DFT results

Calculations on AsCu3S4 (P-43m, cubic) (+1% uniaxial strain along [001]) with AM05 yield an electronic density of states near the Fermi level (within about 0.2 eV) of 0.294 states/eV per atom.
With BEEF-vdW, we obtain for GaSSeTl (P63mc, hexagonal) a formation energy per atom of -0.3 eV atom⁻¹.
Calculations on Sr5Pt2Sn (I4/mcm) with SevenNet-l3i5 (machine-learned potential) yield a bulk modulus of 30 GPa.
With TASK, we obtain for CuEuFS (P4/nmm, tetragonal) a largest local magnetic moment (spin contribution) of 6.604 μ_B.
Calculations on C18H12N6NiS4 (P-1, triclinic) (at 1 GPa) with SevenNet-l3i5+D3(BJ) (machine-learned potential) (remark: without LO-TO splitting) yield a highest Γ-point phonon frequency of 3285 cm-1.
Calculations on AlAs2Ga2P (P3m1, trigonal) (at 3 GPa) with revPBE0 yield a calculated direct gap E_g,dir of 2.822 eV.
With DFT (LDA), we obtain for Al6MgSc (P4/mmm, tetragonal) an electronic density of states near the Fermi level (within about 0.2 eV) of 0.416 states/eV per atom.
Calculations on wurtsalt N2ZnZr with BLYP (remark: doubtful) yield an electron effective mass m* of 1.97 m0.
With DFT (LDA), we obtain for BV2 (I4/mcm, tetragonal) a formation energy per atom of -0.6 eV atom⁻¹.
With DFT-r2SCAN, we obtain for Cd3HgSe4 (R3m, rhombohedral) (on the lattice of HgCd3S4) a calculated direct gap E_g,dir of 0.639 eV.
With r2SCAN+D3(BJ), we obtain for ClF3H2Li6 (Cm, monoclinic) (remark: doubtful) a m_h* (harmonic average over directions) of 1.740 m0.
Calculations on Ge2MnNiSr (I-4m2, tetragonal) with GAM (remark: doubtful) yield a volume per atom of 20 A^3/atom.
With DFT-PBEsol, we obtain for InPo2Sc (P-3m1, trigonal) a lowest optical-branch frequency at the BZ center (negative for an imaginary mode) of 53.64 cm-1.
With MACE-MPA-0 (machine-learned potential), we obtain for Au3Zr5 (P4/mmm, tetragonal) a bulk modulus of 123 GPa.
Calculations on InPdPrPt (P63mc, hexagonal) with MACE-MPA-0 (machine-learned potential) yield a formation energy per atom of -0.9 eV atom⁻¹.
Calculations on CdSe2Te2Zn3 (Pmm2, orthorhombic) with DFT-r2SCAN yield a Hill shear modulus of 23.36 GPa, an E_VRH of 61.23 GPa, a Poisson's ratio (Hill) of 0.311, an aggregate compressional wave velocity V_P of 3.905 km s⁻¹ and a shear sound speed (polycrystalline) of 2.046 km s⁻¹.